Calculations on Y2GaS (space group Cmcm) with r2SCAN+rVV10 yield an average volume per atom of 22.2 Å3/atom.